Simulation summary

According to DFT-HSE06, Ni5Sn (R32) (remark: without LO-TO splitting) has a highest phonon wavenumber at q = 0 (without LO–TO splitting) of 268 cm-1.
According to PET-MAD-S 1.6 (machine-learned potential), Y5RuAl4 (P4/mmm) (remark: without LO-TO splitting) has a highest phonon wavenumber at q = 0 (without LO–TO splitting) of 244 cm-1.